Compound & Symmetry & System & experiment & Functional & Remark & Result \\
\hline
ordered BaMg$_{1.5}$Zn$_{0.5}$ & R$\bar{3}$m, no. 166 & cadmium on the magnesium site, substituted fraction x = 1/12 & - & HSE06 & - & density of states within about 0.4 eV of the Fermi level 0.801 states/eV per atom \\
Co$_2$PtNi$_2$Al$_5$ & P4/mmm, no. 123 & - & - & PBEsol & - & bulk modulus 188 GPa \\
AuGaSe$_2$ & I$\bar{4}$2m, no. 121 & - & - & PET-OMAD-S (machine-learned potential) & - & bulk modulus 30 GPa \\
CoNi$_6$Cu & P4/mmm, no. 123 & - & - & PBEsol & - & density of states within about 0.4 eV of the Fermi level 1.256 states/eV per atom; spin polarisation near the Fermi level -62.26 %; largest spin moment on one atom 1.774 μB \\
Li$_4$IrO$_5$ & I4/m, no. 87 & fluorine on the oxygen site (next to 1 Ir and 5 Li), with 20% fluorine & - & PBEsol & doubtful: the average over energy may be far from the value at the Fermi level itself, and can even change the other way & density of states within about 0.4 eV of the Fermi level 0.461 states/eV per atom \\
Hf$_5$In$_3$ & Cmmm, no. 65 & neutral indium monovacancy (next to 8 Hf and 4 In), 32-atom cell, In-rich growth conditions & - & PET-OMat-S (machine-learned potential) & - & formation energy 1.8 eV \\
ordered ZnSn$_{0.5}$Ge$_{0.5}$N$_2$ & I$\bar{4}$, no. 82 & indium on the zinc site (site 1 of 2), substituted fraction x = 1/8 & - & PBEsol & - & substitution energy 1.3 eV \\
cubic Mg$_3$N$_2$ & - & - & formation enthalpy -461.1 kJ/mol (298 K) & r²SCAN+rVV10 & - & formation energy -1.0 eV/atom \\